Computed values

crystal	space group	functional	bulk elastic modulus [GPa]
orthorhombic YScSn2	Amm2, #38	HSE06 hybrid DFT	73